Computed values

Compound; Space group; System; Method; Remark; Result; lab value
O6TeW; R-3; +3% equibiaxial strain in (0001); DFT-PBE; doubtful; lowest optical-branch frequency at the BZ center (negative for an imaginary mode) 121.0 1/cm; -
Mg2O6SnTi; R3; -; DFT-PBEsol; -; "lowest optical-branch frequency at the BZ center (negative for an imaginary mode) 176.7 1/cm; one-third of the trace of the high-frequency dielectric tensor 4.393; mean long-wavelength refractive index 2.096; refractive index difference ne − no -0.214"; -
14H-CSi; P3m1; -; DFT-PBE; -; "lowest optical-branch frequency at the BZ center (negative for an imaginary mode) 66.16 1/cm; one-third of the trace of the high-frequency dielectric tensor 7.106; mean long-wavelength refractive index 2.666; refractive index difference ne − no 0.038"; "CSi (hexagonal, P63mc): refractive index 2.68 (single crystal, at 495.9 nm, 298 K); CSi (phase not stated): electronic permittivity 6.7 (approximate); CSi (α (4H or 6H)): size of the birefringence 0.043 (single crystal, at 589 nm)"
anatase O2Ti; I41/amd; -1% equibiaxial strain in (100); DFT-PBEsol; -; lowest optical-branch frequency at the BZ center (negative for an imaginary mode) 126.1 1/cm; -
CdSe4Zn3; Amm2; -; PBE+D4; -; lowest optical-branch frequency at the BZ center (negative for an imaginary mode) -42.79 1/cm; -
Al2AsSb; R3m; under uniaxial strain of +1% in the [11-20] direction; DFT-PBEsol; -; lowest optical-branch frequency at the BZ center (negative for an imaginary mode) 55.79 1/cm; -
Ba2O6SnZr; Fm-3m; -; rigid-ion Morse (force field); -; lowest optical-branch frequency at the BZ center (negative for an imaginary mode) 112.0 1/cm; -
N2TiZr; P4/mmm; -1.6% equibiaxial strain in (001); DFT-PBEsol; -; lowest optical-branch frequency at the BZ center (negative for an imaginary mode) 232.1 1/cm; -
MoN2V; P-3m1; +3% equibiaxial strain in (0001); DFT-PBEsol; -; lowest optical-branch frequency at the BZ center (negative for an imaginary mode) 219.4 1/cm; -
Os; P63/mmc; -; DFT (LDA); -; lowest optical-branch frequency at the BZ center (negative for an imaginary mode) 171.0 1/cm; -
CdHgSSe; P3m1; under uniaxial strain of -0.75% in the [11-20] direction; DFT-PBE; -; lowest optical-branch frequency at the BZ center (negative for an imaginary mode) 27.60 1/cm; -
As2CaGaLi; P3m1; -1.2% equibiaxial strain in (0001); PBE+D3; -; lowest optical-branch frequency at the BZ center (negative for an imaginary mode) 81.27 1/cm; -